| Compound | Theory | Remark | Result |
|---|---|---|---|
| film of Al(001) on Al-terminated AlB2(10−14) | r2SCAN+rVV10 | - | work of separation 1.97 J/m²; work of adhesion (at most twice the metal's surface energy) 1.97 J/m²; contact angle 50 degrees; spacing 1.63 Å |
| C2/c Ta2O5(110) on Pnma Na2S5(001) | r2SCAN+rVV10 | - | work of separation 0.73 J/m²; shortest distance across 2.31 Å; interface dipole 0.39 eV |
| film of Cu(001) on corundum-type In2O3(11−20) | r2SCAN+rVV10 | this method failed a lab check: a work of adhesion's change between two substrates | work of separation 1.72 J/m²; work of adhesion (at most twice the metal's surface energy) 1.72 J/m²; contact angle 99 degrees |
| ZrB12(100) on Zr(10-10) | r2SCAN+rVV10 | - | work of separation 5.17 J/m²; shortest distance across 2.20 Å; contact potential 1.09 eV |
| Rh(111) on LiTaO3(10−10) (lithium niobate structure) | r2SCAN+rVV10 | this method failed a lab check: a work of adhesion's change between two substrates | work of separation 1.46 J/m²; work of adhesion (at most twice the metal's surface energy) 1.46 J/m²; contact angle 117 degrees |
| TeO3(11-20) on Te(10-10) | r2SCAN+rVV10 | - | work of separation 1.23 J/m²; shortest distance across 1.92 Å; interface dipole 1.39 eV |
| Ba3V2O8(01-12) on Sb2S3(100) | r2SCAN+rVV10 | - | work of separation 0.43 J/m²; shortest distance across 2.25 Å; interface dipole -1.23 eV |
| ScPd3(110) on InGaP2(100) [zincblende (110)] | r2SCAN+rVV10 | this method failed a lab check: work of separation | work of separation 2.89 J/m² |
| film of Cu(001) on OsB2(210) | r2SCAN+rVV10 | - | work of separation 3.08 J/m²; work of adhesion (at most twice the metal's surface energy) 3.08 J/m²; contact angle 58 degrees; spacing 1.14 Å |
| MgAg(100) on MgTiO3(01-12) | r2SCAN+rVV10 | this method failed a lab check: work of separation | work of separation 1.14 J/m² |
| Mo2B(211) on LiAlSi(110) | r2SCAN+rVV10 | this method failed a lab check: work of separation | work of separation 3.04 J/m² |
| F-43m BeS(110) on F-43m CdSe(110) | r2SCAN+rVV10 | - | work of separation 0.32 J/m²; shortest distance across 2.27 Å; interface dipole 0.27 eV |
| MnAs(10-10) on WSi2(110) | r2SCAN+rVV10 | - | work of separation 2.06 J/m²; shortest distance across 2.41 Å; contact potential 0.55 eV |
| cubic GaN(100) on SiB3(100) | r2SCAN+rVV10 | - | work of separation 4.90 J/m²; shortest distance across 1.44 Å; interface dipole 1.94 eV |
| F-43m CdS(110) on Pm-3m KMgF3(100) | r2SCAN+rVV10 | - | work of separation 0.43 J/m²; shortest distance across 2.41 Å; interface dipole 0.69 eV |
| film of Sr(111) on V-terminated V2AlC(0001) | r2SCAN+rVV10 | - | work of separation 2.00 J/m²; work of adhesion (at most twice the metal's surface energy) 0.86 J/m²; contact angle 0 degrees; spacing 2.91 Å |
| film of Au(111) on Sr-terminated SrZrO3(101) | r2SCAN+rVV10 | this method failed a lab check: a work of adhesion's change between two substrates | work of separation 0.86 J/m²; work of adhesion (at most twice the metal's surface energy) 0.86 J/m²; contact angle 107 degrees |
| Co2Si(100) on GdSb(100) | r2SCAN+rVV10 | - | work of separation 2.78 J/m²; shortest distance across 2.47 Å; contact potential -0.02 eV |
| film of CuPd(110) on rutile-type GeO2(110) | r2SCAN+rVV10 | this method failed a lab check: a work of adhesion's change between two substrates | work of separation 1.37 J/m²; work of adhesion (at most twice the metal's surface energy) 1.37 J/m²; contact angle 107 degrees |
| Ca2ZnN2(001) on orthorhombic SrZrO3(101) | r2SCAN+rVV10 | - | work of separation 1.52 J/m²; shortest distance across 2.19 Å; interface dipole -2.27 eV |
| P-62m Pd2Si(10-10) on C2/m Nb2Se(001) | r2SCAN+rVV10 | - | work of separation 1.64 J/m²; shortest distance across 2.57 Å; contact potential 1.11 eV |
| NiGe(001) on LaNi2(100) | r2SCAN+rVV10 | - | work of separation 2.99 J/m²; shortest distance across 2.24 Å; contact potential 2.09 eV |
| LaGa2(10-11) on c-BN(110) | r2SCAN+rVV10 | this method failed a lab check: work of separation | work of separation 1.01 J/m² |
| Ir(100) on CdZnTe2(001) [zincblende (100)] | r2SCAN+rVV10 | this method failed a lab check: work of separation | work of separation 2.59 J/m² |
| PdCoO2(0001) on YScO3(110) | r2SCAN+rVV10 | this method failed a lab check: work of separation | work of separation 1.95 J/m² |
| Bi2O2Se(103) on GaP(110) | r2SCAN+rVV10 | - | work of separation 0.84 J/m²; shortest distance across 1.64 Å; interface dipole -0.46 eV |
| LaYO3(100) on Zn2SnO4(010) [spinel (110)] | r2SCAN+rVV10 | - | work of separation 2.10 J/m²; shortest distance across 2.00 Å; interface dipole -1.41 eV |
| HfSiS(001) on WN(0001) | r2SCAN+rVV10 | - | work of separation 2.14 J/m²; shortest distance across 2.39 Å; contact potential -0.55 eV |
| film of Sn(100) on polar orthorhombic hafnia-type ZrO2(100) | r2SCAN+rVV10 | this method failed a lab check: a work of adhesion's change between two substrates | work of separation 0.54 J/m²; work of adhesion (at most twice the metal's surface energy) 0.54 J/m²; contact angle 95 degrees |
| AgInTe2(001) on Sr4P2O(001) | r2SCAN+rVV10 | - | work of separation 1.25 J/m²; shortest distance across 2.51 Å; interface dipole 1.99 eV |
| Ir(001) on La-ended La2SiO5(010) (X1 oxyorthosilicate structure) | r2SCAN+rVV10 | this method failed a lab check: a work of adhesion's change between two substrates | work of separation 1.30 J/m²; work of adhesion (at most twice the metal's surface energy) 1.30 J/m²; contact angle 129 degrees |
| PbSe(100) on hexagonal MoTe2(0001) | r2SCAN+rVV10 | - | work of separation 0.41 J/m²; shortest distance across 3.75 Å; interface dipole -0.08 eV |